Simulation summary

Task: estimate the r2SCAN result for CrMn6P4 (space group #187).
Answer: magnetic moment 1.68 μB/atom

Q: What does r2SCAN give for BaIrZnIn2 (space group #123)?
A: The magnetic moment is 0.06 μB/atom.

Task: estimate the r2SCAN result for Ti2Co3Ge (space group P63/mmc).
Answer: magnetic moment 0.09 μB/atom

Task: estimate the r2SCAN result for UPt4Au (space group F-43m).
Answer: magnetic moment 0.00 μB/atom

Task: estimate the r2SCAN result for Ca2MgPuO6 (space group #14).
Answer: magnetic moment 0.20 μB/atom

Task: estimate the r2SCAN result for Fe2Pd5Au2 (space group C2/m).
Answer: magnetic moment 0.89 μB/atom

Q: What does r2SCAN+U give for BiMn2SnO6 (space group #1)?
A: The magnetic moment is 0.00 μB/atom.

Q: What does r2SCAN+U give for Cs3NaPu2Br9 (space group #164)?
A: The magnetic moment is 0.73 μB/atom.